DFT results

With optB88-vdW, we obtain for the (001) surface of Sn6Au2Mn (Immm) (14.3 Å thick film) (remark: doubtful) an electronic density of states near the Fermi level (within about 0.2 eV) of 0.479 states/eV per atom.
With rev-vdW-DF2, we obtain for the (100) surface of NbPd8 (I4/mmm) (16.5 Å film) an electronic density of states near the Fermi level (within about 0.2 eV) of 0.968 states/eV per atom.
With LDA, we obtain for a 2D slab of Nb2PdS3Se3 (Cm) (1-layer slab) an electronic density of states near the Fermi level (within about 0.2 eV) of 0.190 states/eV per atom.
With GGA-PBEsol, we obtain for SnV7 (I4/mmm) an electronic density of states near the Fermi level (within about 0.2 eV) of 1.304 states/eV per atom, an isotropic shear modulus μ (Hill approximation) of 57.67 GPa, a polycrystalline Young's modulus (Hill) of 156.7 GPa, an elastic stiffness c11 of 258.8 GPa, an elastic stiffness c12 of 142.9 GPa and an elastic stiffness c13 of 146.8 GPa.
With GGA-PBEsol, we obtain for the (100) surface of β-ZrSi (11.2 Å thick film) an electronic density of states near the Fermi level (within about 0.2 eV) of 0.648 states/eV per atom.
With r²SCAN, we obtain for a thin (10-10)-oriented layer of Pd5Mo (film thickness ca. 8 Å, Miller–Bravais indices {11-20} in the hexagonal parent, Ag substitution at the outermost Pd positions) an electronic density of states near the Fermi level (within about 0.2 eV) of 0.840 states/eV per atom.
With SOGGA, we obtain for the (0001) surface of Mg3YCu3 (P63/m) (6.5 Å film) (remark: doubtful) an electronic density of states near the Fermi level (within about 0.2 eV) of 0.485 states/eV per atom.
Calculations on the (100) surface of W5NbTa2 (I4/mmm) (11.3 Å thick film) with GGA-PBEsol (remark: doubtful) yield an electronic density of states near the Fermi level (within about 0.2 eV) of 0.649 states/eV per atom.
With rVV10, we obtain for a 2D slab of NiSe (P-3m1) (2 ML) an electronic density of states near the Fermi level (within about 0.2 eV) of 0.965 states/eV per atom.
With vdW-DF3-opt1, we obtain for the (11-20) surface of C40 TaGe2 (6.6 Å thick film) an electronic density of states near the Fermi level (within about 0.2 eV) of 0.502 states/eV per atom.
With rev-vdW-DF2, we obtain for the (11-20) surface of Ag2PdBa (R-3m) (9.3 Å thick film) an electronic density of states near the Fermi level (within about 0.2 eV) of 0.523 states/eV per atom.
With HSEsol, we obtain for Pt3V2 (I4/mmm) an electronic density of states near the Fermi level (within about 0.2 eV) of 0.463 states/eV per atom.
Calculations on the (110) surface of MnCr5 (C2/m) (10.6 Å thick film) with HISS yield an electronic density of states near the Fermi level (within about 0.2 eV) of 0.508 states/eV per atom.
With rev-vdW-DF2, we obtain for the (110) surface of CaSr4Ba (P4/mmm) (13.3 Å thick film) an electronic density of states near the Fermi level (within about 0.2 eV) of 1.323 states/eV per atom.
Calculations on the (11-20) surface of Ni3C (P6_322) (6.8 Å thick film) with HISS yield an electronic density of states near the Fermi level (within about 0.2 eV) of 0.324 states/eV per atom.
With r2SCAN+rVV10, we obtain for a thin (11-20)-oriented layer of TiTaSi2 (thickness ≈ 7 Å, indexed as {110} in the underlying cubic cell, C substituted for the outermost Si) an electronic density of states near the Fermi level (within about 0.2 eV) of 0.541 states/eV per atom.